Calculations on Li4Fe5MoO10 (P-1) with r2SCAN+U yield a heat of formation of -1.84 eV/atom.